DFT results

| Compound | Space group | System | Functional | Remark | Valence band maximum below the vacuum level [eV] | experimental value |
|---|---|---|---|---|---|---|
| GaAl4As5 | I-4 | (100) surface, 4.5 Å film | PBEsol | - | 4.66 | - |
| lithium fluoride | - | (001) surface, 4.0 Å slab | PBEsol | - | 7.69 | LiF (Fm-3m): ionisation energy = 12 eV (approximate value, top of F 2p valence band) |
| InGaN2 | P3m1 | (11-20) surface, 10.1 Å film | PBEsol | - | 5.43 | - |
| AlGaNAs | P3m1 | (11-20) surface, 7.0 Å slab | LDA | - | 5.09 | - |
| Pt3HfSe4Te4 | P3m1 | freestanding sheet, 1 ML | r²SCAN+D3(BJ) | doubtful | 5.56 | - |
| cubic SrF2 | Fm-3m | (110) surface, 8.2 Å film | PBEsol | - | 6.61 | SrF2 (Fm-3m): ionisation energy = 10.96 eV (printed as work function, counted from valence band top) |
| SnGeHf2O6 | - | freestanding sheet | PBE0@PBE | doubtful | 6.99 | - |
| Bi2Te3 | R-3m | sheet, 3 layers | HSE06@PBE | - | 5.03 | Bi2Te3 (R-3m): ionisation energy = 5.3 eV (photoemission threshold) |
| ordered Sn0.25Si0.75C | P3m1 | (11-20) surface, 8.0 Å slab | HSE06@PBE | - | 5.46 | - |
| GaRbF4 | - | (100) slab, ~7 Å thick, indexed on the ordered crystal's axes | PBE | - | 8.54 | - |
| C2Si | P3m1 | (11-20) surface, 4.4 Å film | r2SCAN | - | 4.96 | - |
| ordered Sb2Te2.5S0.5 | - | freestanding sheet | PBE0@PBE | - | 5.60 | - |